WMoSe4, sheet
functional: DFT-PBEsol
ionization energy: 5.2 eV

TaW2Mo2C5 (space group P-6m2), P-6m2 ordering, 13% unlike pairs
functional: PET-MAD-S 1.6 (machine-learned potential)
shear modulus (Hill average): 199.6 GPa
Young's modulus (Hill average): 487.8 GPa
highest zone-centre vibration of the computed cell: 787.4 cm⁻¹
energy relative to the P3m1 order with 20% unlike pairs: -0.800 meV/atom

TaNb2C3 (space group Amm2), lattice parameters set to TaNb2N3 values
functional: DFT-PBE
density of states within about 0.2 eV of the Fermi level: 0.737 states/eV per atom

ZrSi5C6 (space group P31m)
functional: DFT-PBE
elastic Debye temperature: 852.1 K